added fluorine atom in amorphous Ru$_{37}$Ta$_{37}$N$_{26}$, in one cell, at the most stable site, with nearby atoms Ta 2.11, Ta 2.20, Ta 2.23, N 2.31, Ta 2.69 Å away, without zero-point energy by PBEsol on rescaled r²SCAN geometries (remark: not checked against measurements; a learned potential made the glass) => solution energy per atom at the most stable site relative to F$_{2}$ gas -2.39 eV